Task: estimate the r2SCAN+rVV10//rev-vdW-DF2 result for an adlayer of NiCp on Al-terminated NiAl(100) (1.49 nm² surface supercell) (remark: not checked against measurements).
Answer: average formation energy per adsorbate at a coverage of 0.7 nm⁻², relative to bulk Ni and gas-phase CH$_4$ and H$_2$ 4.08 eV, average formation energy per adsorbate at a coverage of 1.3 nm⁻², relative to bulk Ni and gas-phase CH$_4$ and H$_2$ 4.16 eV, average formation energy per adsorbate at a coverage of 2.0 nm⁻², relative to bulk Ni and gas-phase CH$_4$ and H$_2$ 4.22 eV, average formation energy per adsorbate at a coverage of 2.7 nm⁻², relative to bulk Ni and gas-phase CH$_4$ and H$_2$ 4.28 eV, average formation energy per adsorbate at a coverage of 3.3 nm⁻², relative to bulk Ni and gas-phase CH$_4$ and H$_2$ 4.56 eV and average formation energy per adsorbate at a coverage of 4.0 nm⁻², relative to bulk Ni and gas-phase CH$_4$ and H$_2$ 5.02 eV

Task: estimate the HSE06 on r2SCAN geometries result for an In atom (bonded to 6 O; 2.57 Å from the defect) at interstitial H (charge -1; as a hydroxyl; nearest metals Zn at 2.5 Å, In at 2.6 Å, In at 2.6 Å, Ga at 2.6 Å and In at 2.9 Å) in amorphous In-Ga-Zn oxide (In:Ga:Zn = 3:1:1) (remark: such values missed their lab check, which had only other elements; a learned potential made the glass; metals trap two of the electrons, and in HSE06 such forms are almost never as stable as charge +1; includes a lasting rearrangement of the glass).
Answer: nuclear quadrupole interaction constant C_Q(¹¹⁵In) 148 MHz

Q: What does r2SCAN+rVV10 give for a 6-atom Nb cluster on β-Si3N4(10-10) with 4.5 NH2 and 4.5 NH per nm² (remark: this method missed its lab check; reactions weren't searched for, so a lower one may exist)?
A: The energy of a surface-bond-breaking form relative to the ground-state intact form is -1.32 eV.

Task: estimate the ωB97X-D3(BJ) result for the gas-phase protolysis RuO(NH2)F3 + NH3 → RuO(NH2)2F2 + HF.
Answer: entropy of reaction at 298 K and 1 bar -19.3 J/(mol K) and reaction zero-point energy change ΔE$_{ZPE}$ -2.0 kJ mol⁻¹

Q: What does r²SCAN give for an O atom (bonded to 3 In and 1 Zn; 3.73 Å from the defect) at interstitial H (charge +1; as a hydroxyl; nearest metals In at 2.6 Å, In at 2.6 Å, Zn at 2.7 Å, In at 2.8 Å and In at 3.3 Å) in amorphous In-Ga-Zn-O (In:Ga:Zn = 10:1:1) (remark: not checked against measurements; a learned potential made the glass; without the cell's charged background, about 0.2 eV higher per unit of positive charge; with the core hole its sign may differ)?
A: The initial-state O 1s core-level shift (CLS) from the mean O binding energy in the defect-free film is -0.33 eV and the defect-induced initial-state shift in the O 1s binding energy of the same atom is -0.08 eV.

Task: estimate the GGA-PBEsol result for vacancy-mediated indium diffusion on the yttrium sublattice in bixbyite Y$_2$O$_3$ (path: the lowest for long-range travel, charge -3) (remark: a rival form or path lies close; not checked against measurements).
Answer: pressure derivative of the migration barrier, dE_m/dP -0.3 Å³, minimum ∂E$_m$/∂ε$_{biax}$ over orientations, (001) plane, tensile strain positive -117 meV/%, rate of change of the diffusion barrier with equibiaxial tensile strain in the (001) plane, highest value over orientations 129 meV/%, lower limit over orientations of the slope of hopping barrier versus tensile strain, uniaxial loading along [110] -118 meV/% and largest (most positive) strain coefficient of the migration energy among orientations, under uniaxial tension along [110] 84 meV/%

Task: estimate the TASK on r2SCAN+rVV10 geometries result for 2H-MoS$_2$ (space group P63/mmc) with Te replacing 1% of the S atoms (3.7×10²⁰ cm⁻³) (layered bulk, neutral dopants in a periodic supercell, undoped r2SCAN+rVV10 lattice parameters, without SOC) (remark: not checked against measurements).
Answer: number of mobile carriers per dopant in the bands of the host 0.00

Q: What does PBEsol on r2SCAN geometries give for diffusion of interstitial magnesium in Ta$_4$N$_3$ (#139) (ordered-vacancy NaCl-type structure) (remark: not checked against measurements)?
A: The migration barrier within the (001) plane is 2.66 eV, the upper bound on the barrier to 3D long-range migration, E$_m$ is 3.14 eV and the highest saddle-point energy along the Mg diffusion path relative to bulk Mg is 10.49 eV.